{"compound": "Al4CdAs4S", "space_group": "#160", "method": "PBEsol", "ΘD (elastic) [K]": 343.5}